Calculated properties

Sr5NpN5 [C2] by HSE06 → computed band-gap energy 1.52 eV
RbCe2CuTe4 [Cmcm] by r2SCAN+rVV10 → E_hull 12 meV/atom, E_coh per atom 4.35 eV per atom, volumetric mass density 5.70 g cm⁻³, energy of formation including the spin-orbit interaction -1.366 eV per atom
SrMgZn2Ga [Imm2] by r2SCAN → absorptive part of the interband relative permittivity at 0.5 eV 43, absorptive part of the interband relative permittivity at 0.75 eV 22, absorptive part of the interband relative permittivity at 1 eV 19, absorptive part of the interband relative permittivity at 1.25 eV 18, absorptive part of the interband relative permittivity at 1.5 eV 19, absorptive part of the interband relative permittivity at 2 eV 15
AgSc(CO3)2 [C2/c] by r2SCAN → V/N 11.0 Å³/atom